Computed values

| Formula | System | Method | Remark | net growth per cycle (GPC) of Ru at 100 °C [atoms/nm²] |
|---|---|---|---|---|
| thermal ALD of Ru films on a Ru(0001) substrate by alternating pulses of Ru(η4-C4H6)(η6-C6H5Et) and HCHO | doses: 10 Pa for 2 s then 100 Pa for 10 s, with 5 s purges, PhEt: ethylbenzene | a mean-field microkinetic model on optB88-vdW//rev-vdW-DF2 (worse than guessing on published processes) | this model missed its lab check; the precursor already loosens a ligand as it lands; the model has no sink for the precursor's carbon, so any that stays limits growth; no growth of Ru, with solid C favoured; that may be false, as this functional puts deposition too far uphill; not yet steady | 0.0061 |